DFT results

crystal & symmetry & case & method & remark & result & measured \\
\hline
ordered NiSe$_{0.5}$Te$_{0.5}$ & - & free-standing 2D crystal, ε = +2.4% along the shortest lattice translation, zero transverse strain & rSCAN & - & near-Fermi-level density of states (DOS, window half-width ≈ 0.2 eV) 0.846 states/eV per atom & - \\
CaPd$_5$ & P6/mmm, No. 191 & (0001) plane strained biaxially by +1.6% & RPBE & - & near-Fermi-level density of states (DOS, window half-width ≈ 0.2 eV) 0.971 states/eV per atom; E(ε) − E(0) 4.722 meV per atom; average of the two in-plane principal stresses (tension taken as positive) 2.499 GPa & - \\
InSb (indium antimonide) & P$\bar{6}$m2, No. 187 & - & LDA & - & near-Fermi-level density of states (DOS, window half-width ≈ 0.2 eV) 0.498 states/eV per atom & - \\
Mn3ZnN & Pm-3m & - & GGA-PBE & - & near-Fermi-level density of states (DOS, window half-width ≈ 0.2 eV) 0.748 states/eV per atom; spin polarisation near the Fermi level -16.00 %; largest atomic spin magnetic moment 1.272 Bohr magnetons & ordered moment 1 μB (cubic, for Mn, 4.2 K, Mn II site) \\
Ti$_2$OTeCl$_2$ & Pmm2, No. 25 & - & GGA-PBE & - & near-Fermi-level density of states (DOS, window half-width ≈ 0.2 eV) 0.571 states/eV per atom & - \\
Fe$_5$Co$_4$Ni & P4/mmm, No. 123 & - & r²SCAN & - & near-Fermi-level density of states (DOS, window half-width ≈ 0.2 eV) 0.607 states/eV per atom; spin polarisation near the Fermi level -55.72 %; largest atomic spin magnetic moment 3.129 Bohr magnetons & - \\
MnP-type NiSi & Pnma & +1.6% biaxial strain in the (001) plane & GGA-PBE & - & near-Fermi-level density of states (DOS, window half-width ≈ 0.2 eV) 0.269 states/eV per atom; E(ε) − E(0) 5.006 meV per atom; average of the two in-plane principal stresses (tension taken as positive) 4.146 GPa & - \\
Ag$_5$CuSn$_2$ & Pmm2, No. 25 & - & GGA-PBE & - & near-Fermi-level density of states (DOS, window half-width ≈ 0.2 eV) 0.281 states/eV per atom & - \\
ZrTa & P4/mmm, No. 123 & - & GGA-PBE & - & near-Fermi-level density of states (DOS, window half-width ≈ 0.2 eV) 1.565 states/eV per atom; mean Fermi velocity ⟨v$_F$⟩ 4.107 10⁵ m/s & - \\
TaTi$_3$Si$_4$ & Pmmm, No. 47 & (100) plane strained biaxially by +2.4% & LDA & - & near-Fermi-level density of states (DOS, window half-width ≈ 0.2 eV) 0.606 states/eV per atom; E(ε) − E(0) 10.96 meV per atom; average of the two in-plane principal stresses (tension taken as positive) 5.212 GPa & - \\
Zr$_2$InC MAX phase & - & - & r²SCAN & - & near-Fermi-level density of states (DOS, window half-width ≈ 0.2 eV) 0.262 states/eV per atom & - \\
CuInSn2 & P-3m1 & on the lattice of AuInSn2 & WC & - & near-Fermi-level density of states (DOS, window half-width ≈ 0.2 eV) 0.388 states/eV per atom; mean Fermi velocity ⟨v$_F$⟩ 8.793 10⁵ m/s & - \\
Sr$_2$MgIrO$_6$ & Fm$\bar{3}$m, No. 225 & - & GGA-PBE & not the ground state & near-Fermi-level density of states (DOS, window half-width ≈ 0.2 eV) 0.498 states/eV per atom; spin polarisation near the Fermi level 3.45 %; largest atomic spin magnetic moment 0.710 Bohr magnetons & - \\
Sr$_2$TiVO$_6$ & P4/mmm, No. 123 & - & GGA-PBEsol & - & near-Fermi-level density of states (DOS, window half-width ≈ 0.2 eV) 0.257 states/eV per atom; spin polarisation near the Fermi level 34.73 %; largest atomic spin magnetic moment 0.398 Bohr magnetons & - \\
ordered Zr$_{0.5}$Ti$_{0.5}$Si & Pmmm, No. 47 & P = 2 GPa & GGA-PBE & doubtful: the k-mesh, or the interpolation on it, may be too coarse & near-Fermi-level density of states (DOS, window half-width ≈ 0.2 eV) 0.497 states/eV per atom; mean Fermi velocity ⟨v$_F$⟩ 4.807 10⁵ m/s & - \\
TiCoNi$_2$Al$_2$ & Amm2, No. 38 & P = 4 GPa & GGA-PBEsol & - & near-Fermi-level density of states (DOS, window half-width ≈ 0.2 eV) 0.626 states/eV per atom & - \\
FeCoB$_2$ & P2$_1$/m, No. 11 & (001) plane strained biaxially by -0.8% & GGA-PBE & - & near-Fermi-level density of states (DOS, window half-width ≈ 0.2 eV) 0.647 states/eV per atom; spin polarisation near the Fermi level -65.34 %; largest atomic spin magnetic moment 1.101 Bohr magnetons; E(ε) − E(0) 1.384 meV per atom; average of the two in-plane principal stresses (tension taken as positive) -3.614 GPa & - \\
NiSb & Fm-3m & - & LAK & - & near-Fermi-level density of states (DOS, window half-width ≈ 0.2 eV) 0.630 states/eV per atom; mean Fermi velocity ⟨v$_F$⟩ 9.095 10⁵ m/s & - \\
FePd & Pm-3m & - & SCAN & not the ground state & near-Fermi-level density of states (DOS, window half-width ≈ 0.2 eV) 1.004 states/eV per atom; mean Fermi velocity ⟨v$_F$⟩ 3.619 10⁵ m/s; spin polarisation near the Fermi level -72.81 %; largest atomic spin magnetic moment 3.253 Bohr magnetons & FePd (CuAu (L1_0) type, ordered, P4/mmm): ordered moment 2.9 μB (for Fe, extrapolated to 0 K, neutron diffraction and magnetization) \\
hexagonal close-packed zinc & - & - & vdW-DF2 & - & near-Fermi-level density of states (DOS, window half-width ≈ 0.2 eV) 0.236 states/eV per atom; mean Fermi velocity ⟨v$_F$⟩ 12.61 10⁵ m/s; orientationally averaged unscreened plasma frequency 9.042 eV; Drude ħω_p (ab-plane component) 8.642 eV; Drude plasma energy ħω_p along the c axis 9.792 eV; directionally averaged resistivity–mean free path product 8.696 10⁻¹⁶ Ω m² & plasma energy 10 eV, plasma energy 10.01 eV \\
rutile-type tungsten dioxide & - & same cell size and shape as IrO$_2$ & LDA & - & near-Fermi-level density of states (DOS, window half-width ≈ 0.2 eV) 0.869 states/eV per atom & - \\
CsCl-type ZrRu & - & - & GGA-PBEsol & - & near-Fermi-level density of states (DOS, window half-width ≈ 0.2 eV) 0.307 states/eV per atom; mean Fermi velocity ⟨v$_F$⟩ 6.949 10⁵ m/s & - \\
ordered In$_{0.5}$Al$_{0.5}$Sb & Cm, No. 8 & (100) plane strained biaxially by +1% & LDA (VWN) & - & near-Fermi-level density of states (DOS, window half-width ≈ 0.2 eV) 0.450 states/eV per atom & - \\
Ni$_3$Pd & Pmmn, No. 59 & nonmagnetic calculation & LDA & - & near-Fermi-level density of states (DOS, window half-width ≈ 0.2 eV) 3.165 states/eV per atom & - \\
RhCo$_2$ & P$\bar{3}$m1, No. 164 & (0001) plane strained biaxially by +2% & GGA-PBEsol & - & near-Fermi-level density of states (DOS, window half-width ≈ 0.2 eV) 1.148 states/eV per atom; spin polarisation near the Fermi level -6.35 %; largest atomic spin magnetic moment 1.715 Bohr magnetons; E(ε) − E(0) 14.68 meV per atom; average of the two in-plane principal stresses (tension taken as positive) 9.261 GPa & - \\
LiCo2GaO4 & C2/m & at 8 GPa & LDA & doubtful & near-Fermi-level density of states (DOS, window half-width ≈ 0.2 eV) 0.168 states/eV per atom & - \\
ordered CuCl$_{0.5}$I$_{0.5}$ & R$\bar{3}$m, No. 166 & - & GGA-PBEsol & doubtful & near-Fermi-level density of states (DOS, window half-width ≈ 0.2 eV) 0.202 states/eV per atom & - \\
TiNbO$_4$ & P$\bar{4}$m2, No. 115 & same cell size and shape as TiGeO$_4$ & SCAN & - & near-Fermi-level density of states (DOS, window half-width ≈ 0.2 eV) 0.470 states/eV per atom; spin polarisation near the Fermi level 99.93 %; largest atomic spin magnetic moment 0.627 Bohr magnetons & - \\
Fe$_2$CoPd & P4/mmm, No. 123 & (001) plane strained biaxially by -3.6% & GGA-PBE & - & near-Fermi-level density of states (DOS, window half-width ≈ 0.2 eV) 0.936 states/eV per atom; mean Fermi velocity ⟨v$_F$⟩ 2.959 10⁵ m/s; spin polarisation near the Fermi level -64.41 %; largest atomic spin magnetic moment 2.785 Bohr magnetons; average of the two in-plane principal stresses (tension taken as positive) -5.951 GPa & - \\
Sn$_6$O & P$\bar{3}$1m, No. 162 & - & LDA (VWN) & - & near-Fermi-level density of states (DOS, window half-width ≈ 0.2 eV) 0.546 states/eV per atom & - \\
B$_3$AlN$_2$Sb$_2$ & P3m1, No. 156 & - & GGA-PBE & - & near-Fermi-level density of states (DOS, window half-width ≈ 0.2 eV) 0.190 states/eV per atom & - \\
Cu$_2$F$_3$ & R$\bar{3}$c, No. 167 & - & revPBE & - & near-Fermi-level density of states (DOS, window half-width ≈ 0.2 eV) 0.839 states/eV per atom; spin polarisation near the Fermi level -99.71 %; largest atomic spin magnetic moment 0.419 Bohr magnetons & - \\